compound; space group; functional; plasma frequency [eV]; Fermi velocity vF (rms) [×10⁵ m/s]; ρ0 × λ [×10⁻¹⁶ Ω m²]; lowest plasma frequency ωp [eV]; ωp,max [eV]; resistivity–mean free path product along the best axis [×10⁻¹⁶ Ω m²]
RhSi4; P3121, No. 152; r2SCAN; 2.25; 2.98; 32.5; 2.22; 2.30; 32.4